At the r2SCAN+rVV10 level, RuCpEt(CO)2 adsorbed on α-cristobalite SiO2(101) with 2.4 OSiMe3 and 2.4 OH per nm² (coverage 0.61 per nm², intact) (remark: one of several forms of this termination) shows a shortest donor-H-to-acceptor distance in O-H···O hydrogen bonds from the surface of 2.01 angstrom, a largest change in C-C bond length on adsorption of 0.022 angstrom and a largest change in Ru-C bond length on adsorption of 0.014 angstrom.
According to r2SCAN+rVV10, EtCOOH adsorbed on TiN(111), with a full layer of O in the places of the next N, and H on one O in three (coverage 1.08 per nm², intact) (remark: an idealized termination) has a shortest H-bond donated by the adsorbate (O–H···O, H···acceptor distance) of 1.61 angstrom, a largest change in O-H bond length on adsorption of 0.042 angstrom, a largest change in C-O bond length on adsorption of -0.031 angstrom and a largest change in C-C bond length on adsorption of 0.018 angstrom.
At the r2SCAN+rVV10 level, tBuNH2 adsorbed on hydroxylated α-Al2O3(0001), with 15.3 bridging OH per nm² (coverage 0.73 per nm², intact) shows a N-H(ads)···O hydrogen bond length (shortest, H···O) of 1.97 angstrom.
At the r2SCAN+rVV10 level, H2S on β-Si3N4(0001) with surface coverages of 6.0 NH2/nm² and 6.0 NH/nm² (undissociated, 0.67 molecules/nm²) shows a S-H(ads)···N hydrogen bond length (shortest, H···N) of 2.17 angstrom and a largest change in S-H bond length on adsorption of 0.013 angstrom.